First-principles data

[r²SCAN with independent particles and G0W0's gap, at 589 nm] C11H9O10 in P-3, gap: G0W0, wavelength: 589, thickness: 500: refractive index at 589 nm, if that lies below the direct gap = 1.45, birefringence at 589 nm, if that lies below the direct gap = 0.051
[r²SCAN with independent particles and HSE06's gap, at 589 nm] tetragonal HfSi2PoO8 in No. 119, gap: HSE06, wavelength: 589, thickness: 500: refractive index at 589 nm, if that lies below the direct gap = 2.04, birefringence at 589 nm, if that lies below the direct gap = 0.052